DFT results

1. WC-type MoP, under an applied pressure of 8 GPa: r2SCAN meta-GGA phonon resistivity ρph perpendicular to c at room temperature 11.10 uOhm cm, phonon resistivity ρph parallel to c at room temperature 8.089 uOhm cm, e-ph coupling constant 0.270, electronic MFP λe (T = 300 K) 11.80 nm
2. rhombohedral Au5Ag intermetallic (#155): DFT (PBEsol) phonon resistivity ρph perpendicular to c at room temperature 3.386 uOhm cm, phonon resistivity ρph parallel to c at room temperature 3.740 uOhm cm, e-ph coupling constant 0.197, electronic MFP λe (T = 300 K) 27.68 nm
3. MoB (P-6m2), on the lattice of MoC: r2SCAN meta-GGA (remark: doubtful) phonon resistivity ρph perpendicular to c at room temperature 41.79 uOhm cm, phonon resistivity ρph parallel to c at room temperature 26.46 uOhm cm, e-ph coupling constant 1.864, electronic MFP λe (T = 300 K) 1.611 nm; vs measured: unstrained MoB (β, Cmcm): resistivity 25 μΩ cm (298 K)
4. trigonal TiAg intermetallic (#164): r2SCAN meta-GGA phonon resistivity ρph perpendicular to c at room temperature 116.3 uOhm cm, phonon resistivity ρph parallel to c at room temperature 101.3 uOhm cm, e-ph coupling constant 0.622, electronic MFP λe (T = 300 K) 1.991 nm
5. RhTe (P63/mmc): DFT (PBEsol) phonon resistivity ρph perpendicular to c at room temperature 23.05 uOhm cm, phonon resistivity ρph parallel to c at room temperature 20.71 uOhm cm, e-ph coupling constant 0.622, electronic MFP λe (T = 300 K) 4.788 nm
6. trigonal Pd2In3 intermetallic (#164): DFT (PBEsol) phonon resistivity ρph perpendicular to c at room temperature 8.067 uOhm cm, phonon resistivity ρph parallel to c at room temperature 12.43 uOhm cm, e-ph coupling constant 0.238, electronic MFP λe (T = 300 K) 16.66 nm
7. hexagonal BaAu5 intermetallic (#191): DFT (PBEsol) phonon resistivity ρph perpendicular to c at room temperature 37.09 uOhm cm, phonon resistivity ρph parallel to c at room temperature 12.64 uOhm cm, e-ph coupling constant 0.461, electronic MFP λe (T = 300 K) 6.896 nm
8. L11 NiCu: DFT (PBEsol) phonon resistivity ρph perpendicular to c at room temperature 3.119 uOhm cm, phonon resistivity ρph parallel to c at room temperature 3.441 uOhm cm, e-ph coupling constant 0.102, electronic MFP λe (T = 300 K) 26.26 nm